We ran rev-vdW-DF2 on the band of the C-H stretch of CH bonded to two C and Ru (5 modes per cell) at the reacting site after the step RuCp2 → Ru(C5H5)* + C5H5* on bare Ir(111) surface (slab model with a cell area of 1.0 nm²) (remark: not checked against measurements; the product may have lower forms) and found that its IR band intensity per simulation cell (electric field along the surface normal) is 1.6 km/mol.

When Ti_Ga in GaSb (net magnetization 1 μB (q = 0), 2 μB (q = -1)) is calculated with r²SCAN (remark: such values missed their lab check), the Franck–Condon relaxation energy in charge state 0 after a vertical transition from charge state -1 is 0.04 eV, the Huang–Rhys S of the final charge state 0 after a vertical transition at the geometry of charge state -1 is 3.0, the ħΩ (charge 0, 0/-1 configuration coordinate) is 13 meV, the Franck–Condon relaxation energy in charge state -1 after a vertical transition from charge state 0 is 0.04 eV, the Huang–Rhys S of the final charge state -1 after a vertical transition at the geometry of charge state 0 is 2.9 and the ħΩ (charge -1, 0/-1 configuration coordinate) is 14 meV.

We ran r²SCAN on HSE06 geometries on Si on B's site next to a vacancy of B in BN in F-43m (charge 0, spin 1, about Cs symmetry, nucleus: N with 3 B at 1.52 to 1.53 Å, with the most spin) (remark: in a test radical the isotropic part was over 25% off the all-electron value) and found that its isotropic hyperfine parameter A_iso of ¹⁴N is 34.3 MHz and its ¹⁴N dipolar HFCC A_dip (A∥ = A_iso + 2A_dip) is 17.8 MHz.

We ran LAK on r²SCAN geometries on an O atom (bonded to 3 Zn; to 4 Zn without the defect; 3.81 Å from the defect) at an O vacancy holding one H (charge +1; as H on metal; the missing O was bonded to 1 In and 3 Zn; nearest metals Zn at 2.0 Å, Zn at 2.1 Å, In at 2.4 Å, Zn at 2.8 Å and Zn at 3.4 Å) in a-In-Zn-O (cation ratio In:Zn = 1:3) (remark: such values missed their lab check; a learned potential made the glass) and found that its oxygen-17 quadrupolar coupling C_Q is 2.89 MHz.

When the elementary step SiH2Cl2* → SiH2Cl* + Cl* on the Si-precovered (15.8 per nm²) Si-terminated PtSi(011) surface, axes b < a < c (periodic surface cell of 1.58 square nanometres) is calculated with harmonic transition-state theory on optB88-vdW//rev-vdW-DF2 (remark: the same calculation in rev-vdW-DF2 missed its lab check on clean surfaces' barriers; the surface itself rearranges; the layer rearranges into a lower form than its reference; the search may have missed a lower arrangement of the layer), the log10 of the backward rate constant in site⁻¹ s⁻¹ at 300 °C and unit coverages is -5.1.

We ran transition-state theory on r²SCAN+rVV10 on the reaction Mg(C5H5)2(g) + H* → MgC5H5* + C5H6(g) (exchange with a surface group; the molecule's C atom bonds to the surface group's H atom, and the rest of the molecule stays on the surface) at a surface P atom on H:GaP(001)-2×2 (1 H/dimer, cell area 1.18 nm²) (remark: not checked against measurements; the products lie above the transition state) and found that its log10[k(400 °C)/s⁻¹], starting from the adsorbed state is 8.0, its log10[k(550 °C)/s⁻¹], starting from the adsorbed state is 8.9 and its log10[k(700 °C)/s⁻¹], starting from the adsorbed state is 9.6.

We ran PBEsol on Mn_i in MgO (in the lowest-lying minimum on its diffusion path) (remark: a rival form or path lies close; not checked against measurements) and found that its relaxation volume ΔV_rel of the +2 charge state, Fermi energy at the valence band edge is 27.9 Å^3 and its ΔV_rel (q = +2, EF = EC) is 47.4 Å^3.

We ran CCSD(T)//ωB97X-D3(BJ) on the gas-phase electron-impact dissociative ionization MoF5(SH) + e⁻ → F⁺ + MoF4(SH) + 2e⁻ (remark: not checked against measurements; some of this molecule's thresholds have a large triples correction) and found that its thermodynamic energy threshold E_thr at 0 K is 20.37 eV.

We ran LAK with a full core hole on r²SCAN geometries on an O atom (neighbours Ga at 1.88 Å (which has 4 O), Ga at 1.88 Å (4 O), Ga at 2.05 Å (5 O)) in amorphous 3:2:1 indium-gallium-zinc oxide (non-defective cell, melt-quench realization 3, spectrum broadened by 1 eV, photon energies calibrated using the experimental ZnO peak) (remark: such values missed their lab check; a learned potential made the glass) and found that its O K-edge absorption threshold (taken at a cross-section of 0.25 Mb) is 532.52 eV, its center of gravity of the O K-edge absorption from 528 to 548 eV is 538.74 eV, its O K-edge XAS peak position (1st of 3 peaks) is 534.1 eV, its O K-edge XAS peak position (peak 2 of 3) is 535.5 eV and its photon energy at the 3rd of 3 O K-edge absorption maxima is 538.1 eV.

When the removal of one surface atom as RhF3(g) on initially bare Rh(111), after adsorbing 16.1 F per nm² (0.75 nm² cell) is calculated with r²SCAN+rVV10 (remark: not checked against measurements; a rebuilt layer, which a real surface needn't reach; an upper bound; r2SCAN+rVV10's magnetism here may be an artefact), the lowest removal energy found among the sites, with any ligands supplied by the surface is 4.04 eV.

When CCHCHCC adsorbed on Al-terminated D023-ZrAl3(110) is calculated with rev-vdW-DF2, the net Bader charge of the adsorbate is -3.23 e, the work function change upon adsorption at one adsorbate per 1.47 nm² is -0.19 eV and the highest harmonic wavenumber of the adsorbate is 3054 cm⁻¹.

When the V_O-Nb_Hf complex in monoclinic HfO2 (charge 0, spin 1/2, on the O site with 4 Hf at a mean 2.20 Å, about C1 symmetry, nucleus: O with 1 Nb at 2.04 Å and 2 Hf at 2.05 to 2.11 Å, 2.04 Å from the atom with the most spin) is calculated with DD-PBE0 on HSE06 geometries, the ¹⁷O isotropic hyperfine coupling constant is 1.63 MHz, the uniaxial hyperfine constant b of the oxygen-17 nucleus (A∥ = a + 2b) is -5.28 MHz and the spin density integrated over the atom's Voronoi cell is 0.048 electrons.

When a Zn atom (bonded to 4 O at 1.89 to 2.06 Å) in a-Ga-Zn-O (cation ratio Ga:Zn = 1:1) (sample 8, generated by quenching, no defect introduced) is calculated with r²SCAN (remark: such values missed their lab check; a learned potential made the glass), the ⁶⁷Zn NMR quadrupolar coupling parameter C_Q is 15.6 MHz and the EFG asymmetry parameter η is 0.28.

When CH2NCCH on Al/Cu-terminated θ-CuAl2(101) is calculated with rev-vdW-DF2, the zero-point energy change on adsorption (ΔZPE) is 0.06 eV, the net Bader charge of the adsorbate is -1.52 e, the work function change upon adsorption at one adsorbate per 1.41 nm² is -0.41 eV and the highest harmonic wavenumber of the adsorbate is 3057 cm⁻¹.

When Au on Ni's site in amorphous Ni55W45 (mean over sites) is calculated with RPBE on r²SCAN geometries (remark: not checked against measurements; a learned potential made the glass; only 1 site gave a value; sites were chosen for an easy hop of the host's atom), the attractive interaction energy with a neighbouring Ni vacancy (negative if repulsive) is -0.14 eV.

When the reaction Ru(acac)2(CO)2* → Ru(CH3C(O)CC(CH3)O)(acac)(CO)2* + H* on Al-terminated RuAl(100) precovered with 1.9 acac per nm² (1.61 nm² cell, acac: acetylacetonate) is calculated with r²SCAN+rVV10//rev-vdW-DF2 (remark: the same calculation in rev-vdW-DF2 missed its lab check on clean surfaces' barriers), the ΔΔE_TS (covered − clean, each vs. gas phase) is -0.18 eV.